crystal, case, functional, remark, result
Ge-Ge scission by HF₂⁻(aq) (Ge model cluster: GeH(OH)₂-GeH₃), "3 additional explicit water molecules, 1 M etchant, associative mechanism", ωB97M-V/C-PCM//B3LYP-D4, this method missed its lab check; the change with temperature is unreliable; ωB97M-V's barriers for Ge and SiGe are far above those from measured etch rates, "log10 of the Eyring rate per bond in s⁻¹ (80 °C, 1 mol/L of etchant) -5.4"
reaction cyclo[CH(SiH)CHCHCHCH]* → cyclo[CH(Si)CHCHCHCH]* + H* on Ni/Si-terminated NiSi(010) (axes b < a < c), -, harmonic transition-state theory on rev-vdW-DF2, this method missed its lab check on barriers; a lower minimum than the products' lies just after the saddle, "log10 of the backward rate constant in s⁻¹ (300 °C, per site at unit coverages) 11.2"
an isolated pair of neutral Br and Tc atoms, "lowest electronic state found, spin-unrestricted", scalar-relativistic r²SCAN, -, net number of unpaired spins (0.3 Å apart) 2; net number of unpaired spins (0.35 Å apart) 0.00; net number of unpaired spins (0.4 Å apart) 0.00; net number of unpaired spins (0.45 Å apart) 0.00; net number of unpaired spins (0.5 Å apart) 2; net number of unpaired spins (0.6 Å apart) 2
0.5 ML O(3-fold hollow)/Mo(110)-(2×1), "surface Mo atom (bonded to 2 O and 10 Mo, and to N of the adsorbate; 0.9 Å below the adsorbate-free surface's top heavy atom) beside intact adsorbed NMe3, adsorbate coverage of 0.89 per nm²", RPBE ΔSCF on r²SCAN+rVV10 geometries, "its lab check passed, but had no case like this", "core-level Mo 3d5/2 binding energy (from the Fermi level, calibrated to one measured line) 228.34 eV; core-level Mo 3d5/2 binding-energy shift (relative to the substrate's own line) 0.45 eV"
clean (0001) surface of hexagonal La₂O₃, "Si atom (in C3H9Si; bonded to 3 C, and to O of the surface) of the adsorbed product of the step SiMe3(NMe2) → SiMe3* + NMe2*, adsorbate coverage of 0.83 per nm²", HSE06 ΔSCF on r²SCAN+rVV10 geometries, "not checked against measurements; the product may have lower forms; a little less sure, as it converged slowly", core-level Si 2p3/2 binding-energy shift (relative to Si bonded to N and 3 C in gaseous SiMe3(NMe2)) -0.39 eV
aqueous cleavage of the Si-N bond of Si(NH2)2F-NHSiH3 (a cluster model of silicon nitride) by acetic acid, "3 additional explicit water molecules, 1 M etchant, associative mechanism", ωB97M-V/C-PCM//B3LYP-D4, "this method missed its lab check; probably overstates the barrier, as another protonated group would leave first; ωB97M-V's Si-N barriers are far below those from measured etch rates", "Gibbs energy barrier at 25 °C (largest rise from the reactants or any minimum reached first) 44.4 kJ/mol; log10 of the Eyring rate per bond in s⁻¹ (25 °C, 1 mol/L of etchant) 5.0"
MoO₂(NH₂)⁻(g) → MoO(NH₂)(g) + O⁻(g), -, ωB97M-V//ωB97X-D3(BJ), not checked against measurements, dissociation energy at 0 K 6.67 eV
thorium solute at the Σ7 CSL symmetric tilt boundary (321)[-111] in fcc iridium, "solute replacing Ir at 1.4 Å from the GB plane, coverage of 1 atom per 0.83 nm²", DFT-r2SCAN, this method missed its lab check, segregation energy from a substitutional site in bulk Ir (negative if bound) -1.98 eV
H-terminated Si(100)-(2×1) with one H per dimer atom, "reaction Si-H* + SiH4 → Si-SiH3* + H2 (ligand exchange on a hydrogen-ended surface), calculated in a cell of 1.18 square nanometers", HSE06-D3(BJ)//r²SCAN+rVV10, not checked against measurements, "adsorption energy before reaction (negative if bound) -0.30 eV; reaction energy (from the separated reactants to the separated products) -0.27 eV; reaction energy (from the separated reactants to the adsorbed products, before desorption) -0.32 eV; desorption energy of the gaseous product 0.04 eV"
(111) face of TiN with a complete fluorine adlayer in the bulk-continuation nitrogen sites, "reaction Mo(CO)6 → Mo(CO)5* + CO, cell footprint 0.93 nm²", RPBE//r²SCAN+rVV10, not checked against measurements, reaction energy (from the separated reactants to the adsorbed products) 1.90 eV; reaction energy (from the separated reactants to the separated products) 1.81 eV; desorption energy of the gaseous product -0.09 eV
CH2C(O)CH2O adsorbed on Cu(111), -, rev-vdW-DF2, this method missed its lab check, "formation energy (against CH4(g), H2O(g) and H2(g)) 4.02 eV"
TiCl₃(OH₂) + Cl⁻ channel of DEA to gaseous TiCl₄(OH₂), -, ωB97M-V//ωB97X-D3(BJ), not checked against measurements, thermochemical threshold energy at 0 K -0.59 eV